TiSiO4 [I41md] was studied in DFT-r2SCAN (remark: doubtful: the cell and its end members may not have kept one structure), where its enthalpy of mixing ΔH_mix from the P42/mnm end members TiO2 and SiO2 equals 86.30 meV atom⁻¹.